First-principles data

tetragonal TaW4 (I4/m, #87), (100) slab, thickness t = 14.2 Å / DFT (LDA) / calculated band gap 0.00 eV